Calculated properties

Task: estimate the rev-vdW-DF2 result for the band of the torsion of OH bonded to Si (one mode per cell) at the reacting site after the step Hf-O-H* + HfCl4 → Hf-O-HfCl3* + HCl (earlier: HfCl4 binds at O-H and loses Cl as HCl, then H2O replaces the grafted group's Cl with OH, releasing HCl (three times)) on α-cristobalite SiO2(101) with 4.9 single silanols per nm² (1.6 nm² cell) (remark: not checked against measurements; the product may have lower forms; less sure, as it couples to atoms that were held).
Answer: infrared intensity (per cell, field normal to the surface) 0.3 km/mol

Q: What does harmonic transition-state theory on RPBE//rev-vdW-DF2 give for the reaction Hf(CH3O)(MeCp)2(CH3)* → Hf(cyclo[C(CH2)CHCHCHCH])(CH3O)(MeCp)(CH3)* + H* on Si-terminated HfSi(210) (axes b < c < a)?
A: The log10 of the reaction probability per collision from the gas (300 °C) is -22.0.

Task: estimate the HSE06+D3(BJ)//r2SCAN+rVV10 result for an adsorbed titanium cluster of 2 atoms on single-layer MoTe2 (lowest-energy structure found, unreacted with the surface) (remark: the same calculation in r2SCAN+rVV10 missed its lab check; its magnetic state differs between methods).
Answer: binding energy per atom against isolated adatoms (positive if bound) 0.42 eV, energy to detach one atom as an isolated adatom 0.85 eV and binding energy per atom against free atoms (positive if bound) 2.40 eV

Task: estimate the ωB97X-D3(BJ) result for the gas-phase reaction RuOF4 + HI → RuOF3I + HF.
Answer: reaction entropy at 298 K and 1 bar 8.8 J/(mol K) and zero-point contribution to the reaction enthalpy 5.3 kJ/mol

Q: What does PBEsol ΔSCF on HSE06 geometries give for an O atom (bonded to 3 Ga at 1.87 to 2.00 Å and 1 Zn at 2.29 Å; 2.5 Å from the defect's centre; 4.9 Å into the amorphous In3GaZn2O8 from the interface) at an O vacancy with added F (charge +1; 2.8 Å into the amorphous In3GaZn2O8 from the interface) in a stack of amorphous HfO2 on amorphous In3GaZn2O8 (remark: atoms' shifts narrowly missed their lab check; one small model of the interface)?
A: The core-level O 1s binding-energy shift (relative to the same atom without the defect) is 0.63 eV, the initial-state part of the O 1s shift (relative to the same atom without the defect) is 0.60 eV and the final-state (screening) part of the O 1s shift (relative to the same atom without the defect) is 0.03 eV.

Task: estimate the r2SCAN molecular dynamics result for one impact of a neutral 50 eV Ar atom on Ge(100)-(2×1), with one Cl on each dimer atom (incident along the normal, aimed at a point 0.1 Å from the middle of the widest gap between the top atoms, on a line that passes 0.09 Å from Ge 2.6 Å below the top and 1.91 Å from Ge 4.0 Å below the top, slab at 0 K, depths below the host's highest atom, negative above it) (remark: one trajectory, not a mean).
Answer: kinetic energy of the slab (at 26.1 fs) 0.10 eV, kinetic energy of the slab (at 30.3 fs) 0.11 eV, kinetic energy of the slab (at 41.2 fs) 12.05 eV, kinetic energy of the slab (at 88.9 fs) 19.66 eV, kinetic energy of the slab (at 131 fs) 29.78 eV and kinetic energy of the slab (at 174.7 fs) 3.62 eV

Q: What does PBE0-D3(BJ)/SMD//B3LYP-D4 give for the B-O bond-breaking step in the acid hydrolysis of borosilicate glass by aqueous H3O⁺ (cluster model B(OH)2-OSi(OH)3) (1 M etchant, 6 more waters treated explicitly, associative channel) (remark: this method missed its lab check; in ωB97M-V/SMD it lies below a neighboring minimum, so is no barrier from that side; probably too high, as the hydronium must stay beside the bond)?
A: The Gibbs energy of the second transition state relative to the separated reactants (2 H transfers, 25 °C) is 45.5 kJ/mol and the Gibbs energy of the third transition state relative to the separated reactants (B-O breaks and H transfer, 25 °C) is 47.7 kJ/mol.

Task: estimate the DFT-PBEsol result for nitrogen substituting for selenium in cubic zinc(II) selenide (in the q = -1 charge state).
Answer: distance from N to Zn (the 4 nearest Zn) 1.96 Å and stretching force constant between N and Zn (the 4 nearest Zn) 7.2 eV/Å²